First-principles data

I-42m NiSi3P4(101) on P63mc GaN(11-20) by r2SCAN+rVV10 => work of separation 1.41 J/m², shortest distance across 1.76 Å, interface dipole 0.73 eV
F-43m ScNiSb(110) on C2221 Y3TaO7(100) by r2SCAN+rVV10 => work of separation 1.37 J/m², shortest distance across 1.97 Å, interface dipole 2.31 eV